Simulation summary

| compound | system | theory | Rh–O nearest-neighbour bond length for charge -1 [Å] | Rh off-site displacement, q = -1 [Å] |
|---|---|---|---|---|
| tausonite (strontium titanium oxide) | Rh-on-Sr substitution | HSE06 | 2.06 | 1.64 |